Simulation summary

Q: What does RPBE on rescaled rev-vdW-DF2 geometries give for subsurface interstitial S under the Si-terminated NiSi2(111) surface (2.0 S atoms/nm², most stable site up to 2.58 Å deep) (remark: the same calculation in rev-vdW-DF2 missed its lab check on pure metals; a host atom moved far off its site; metastable, as a structure with a displaced host atom lies lower)?
A: The absorption energy (S taken from gaseous H2S minus H2, negative if exothermic) is 3.25 eV and the energy relative to S on the surface is 3.80 eV.

Q: What does r²SCAN+rVV10 on rescaled rev-vdW-DF2 geometries give for interstitial B in the Nb(110) subsurface (B coverage of 1.6 atoms/nm², most favorable site at most 2.15 Å beneath the surface) (remark: the same calculation in rev-vdW-DF2 missed its lab check on pure metals)?
A: The absorption energy (B taken from gaseous BH3 minus 3/2 H2, negative if exothermic) is -1.24 eV and the energy relative to B on the surface is -0.30 eV.